polar o-ZrO2 with 6.25% of the cations replaced by Y and 1.56% of the O sites left vacant as compensation, (111) thin film under 0% biaxial strain, one quasirandom Zr30Y2O63 supercell
functional: r²SCAN+rVV10
remark: not checked against measurements
calculated band gap (counting any defect levels): 3.7 eV

P42/nmc tetragonal ZrO2 containing 25% germanium on the metal sites, no applied stress, one SQS realization with cell contents Zr24Ge8O64
functional: HSE06
remark: not checked against measurements; the tetragonal cell is distorted, and is tetragonal only on average
calculated band gap (counting any defect levels): 5.1 eV